Calculated properties

gaseous Sn(iPr)⁺, singlet, cation of: isopropyltin / ωB97X-D3(BJ) / stockholder (Hirshfeld) charge on Sn: 0.84 e / q<sub>Hirshfeld</sub>(iPr): 0.16 e
gaseous Sn(OtBu)4, name: tetrakis(tert-butoxo)tin / ωB97X-D3(BJ) / stockholder (Hirshfeld) charge on Sn: 0.73 e / Hirshfeld charge on each tert-butoxo ligand: -0.18 e
gaseous Sn(OtBu)4⁺, doublet, rearranged, cation of: tetrakis(tert-butoxo)tin / ωB97X-D3(BJ) / stockholder (Hirshfeld) charge on Sn: 0.77 e / Hirshfeld spin on Sn: 0.01
gaseous SnFBr, name: bromofluorotin / ωB97X-D3(BJ) / stockholder (Hirshfeld) charge on Sn: 0.54 e / stockholder (Hirshfeld) charge on F: -0.32 e / stockholder (Hirshfeld) charge on Br: -0.22 e